Calculated properties

When the reaction BuSH → SBu* + H* (by S-H scission, opening one of the surface's Si-O bonds; BuSH = butanethiol) on low-cristobalite SiO2(101) carrying 4.9 surface-bound OCH3 species per nm² (slab cell with a surface area of 1.63 nm²) is calculated with r²SCAN+rVV10 (remark: this method missed its lab check on barriers), the activation barrier (from the adsorbed state) is 1.92 eV and the transition-state energy (relative to the separated reactants) is 1.42 eV.